## H-covered Si(001)-(2×1) with unrebonded SB step edges, apart from the reacting sites, reaction GeH4(g) → GeH3* + H* (dissociative adsorption) at two neighbouring atoms of a step's edge (bare Si and bare Si), 4.73 nm² cell
transition-state theory on HSE06-D3(BJ)//r2SCAN+rVV10 results
remark: r2SCAN+rVV10 missed its lab check on barriers; a spin crossing wasn't calculated
log10 of the reaction rate per free site in s⁻¹ from the gas at 1 Torr and 400 °C: 3.9
log10 of the reaction rate per free site in s⁻¹ from the gas at 1 Torr and 600 °C: 3.6
log10 of the reaction rate per free site in s⁻¹ from the gas at 1 Torr and 800 °C: 3.5
log10 of the reaction rate per free site in s⁻¹ from the gas at 1 Torr and 1000 °C: 3.5
log10(k/s⁻¹) from the adsorbed state at 400 °C: 10.3
log10(k/s⁻¹) from the adsorbed state at 600 °C: 10.4

## α-cristobalite SiO2(101) with 4.9 single silanols per nm², etch step (*O)3Si(CF3) + H2O(g) → (*O)3Si(OH) + CHF3(g) (H2O replacing CF3), 1.63 nm² cell
transition-state theory on HSE06-D3(BJ)//r2SCAN+rVV10 with a ωB97M-V cluster correction results
remark: r2SCAN+rVV10 missed its lab check on barriers; a higher saddle may lie on the way
log10 of the reaction rate per free site in s⁻¹ from the gas phase at 1 Torr and 25 °C: -17.1
log10 of the reaction rate per free site in s⁻¹ from the gas phase at 1 Torr and 250 °C: -9.0
log10 of the reaction rate per free site in s⁻¹ from the gas phase at 1 Torr and 600 °C: -4.6
log10(k/s⁻¹) for barrier crossing from the adsorbed state at 25 °C: -15.0
log10(k/s⁻¹) for barrier crossing from the adsorbed state at 250 °C: -3.6
log10(k/s⁻¹) for barrier crossing from the adsorbed state at 600 °C: 2.4

## Si(001)-2x1:Cl, reaction GeH4(g) + Cl* → H* + GeH3Cl(g) (exchange with a surface group; the two bonds swap partners) at a surface Ge atom next to Si, 2.36 nm² cell
transition-state theory on HSE06-D3(BJ)//r2SCAN+rVV10 results
remark: not checked against measurements
log10 of the reaction rate per free site in s⁻¹ from the gas at 1 Torr and 400 °C: -6.7
log10 of the reaction rate per free site in s⁻¹ from the gas at 1 Torr and 600 °C: -4.4
log10 of the reaction rate per free site in s⁻¹ from the gas at 1 Torr and 800 °C: -3.0
log10 of the reaction rate per free site in s⁻¹ from the gas at 1 Torr and 1000 °C: -2.0